Computed values

Task: estimate the transition-state theory on HSE06-D3(BJ)//r2SCAN+rVV10 with a ωB97M-V cluster correction result for the etch step (*Si)2SiF2 + Cl2(g) → (*Si)SiClF2 + *SiCl (Cl2 breaking the Si-Si back bond; once the site has reacted with 1 F2) on F-terminated Si(100)-(2×1) (one F per dimer atom) (A_cell = 1.18 nm²) (remark: r2SCAN+rVV10 missed its lab check on barriers; a lower path may exist; for an etchant aimed at that atom, though a free one may go elsewhere).
Answer: log10 of the forward rate per vacant site (s⁻¹) from the gas at a reactant partial pressure of 1 Torr and 25 °C -16.6, log10 of the forward rate per vacant site (s⁻¹) from the gas at a reactant partial pressure of 1 Torr and 250 °C -8.4, log10 of the forward rate per vacant site (s⁻¹) from the gas at a reactant partial pressure of 1 Torr and 600 °C -3.9, decadic logarithm of the barrier-crossing rate constant in s⁻¹ from the adsorbed state at 25 °C -10.2 and decadic logarithm of the barrier-crossing rate constant in s⁻¹ from the adsorbed state at 250 °C -0.7

Task: estimate the r2SCAN+rVV10 result for Rh_2 on β-Si₃N₄(101̄0) (4.5 NH₂ nm⁻² and 4.5 NH nm⁻²) (unreacted with the surface) (remark: this method missed its lab check; may include a change of the surface itself; an atom lies within the surface).
Answer: flat-lying to heaped or upright conversion energy 0.07 eV

Q: What does r2SCAN give for an In atom (bonded to 6 O; 2.68 Å from the defect) at interstitial H (charge -1; as a hydroxyl; nearest metals In at 2.6 Å, In at 2.7 Å, In at 2.7 Å, In at 2.9 Å and In at 3.5 Å) in In₂O₃ with an amorphous structure (remark: not checked against measurements; a learned potential made the glass; it may ionize in a larger cell; metals trap two of the electrons, and in HSE06 such forms are almost never as stable as charge +1; includes a lasting rearrangement of the glass; without the cell's charged background, about 0.2 eV higher per unit of positive charge; with the core hole its sign may differ)?
A: The In 1s XPS binding energy shift (initial-state approximation) referenced to the mean of all In sites in the defect-free film is -0.21 eV and the initial-state In 1s core-level binding energy shift relative to the same atom in the defect-free structure is 0.09 eV.

Q: What does r2SCAN+rVV10//rev-vdW-DF2 give for SiH₃N(CH₃)₂ adsorbed on Si-terminated TaSi₂(101̄2) precovered with 6.5 I per nm² (slab cell with a surface area of 1.53 nm²) (remark: the same calculation in rev-vdW-DF2 missed its lab check on clean surfaces; the surface itself rearranges; an adsorbed state may be short-lived; it may split as it lands; the search may have missed a lower arrangement of the layer)?
A: The energy of adsorption (negative = exothermic) is -0.47 eV.